Compound; Space group; Theory; Remark; Result
chromium niobium carbide CrNbC2; Pmm2; MS-PBEl; -; volume 9.9 Å³ per atom
As5BGa4; I-4m2; GFN1-xTB (tight binding); without LO-TO splitting; highest zone-center phonon 512 cm⁻¹